Simulation summary

compound & space group & case & theory & remark & (0/-) thermodynamic transition level above the valence band edge [eV] & (0/-) thermodynamic transition level below the conduction band edge [eV] & (-/2-) thermodynamic transition level above the valence band edge [eV] & (-/2-) thermodynamic transition level below the conduction band edge [eV] \\
\hline
rhombohedral Sb2Te3 & R-3m & Ga at the Sb position (Ga(Sb)) & DD-RSH-CAM & an unsure finite-size correction; spin-orbit coupling matters here, and is left out; a charge may not be stable; this method missed its lab check & 0.06 & 0.22 & 0.09 & 0.19 \\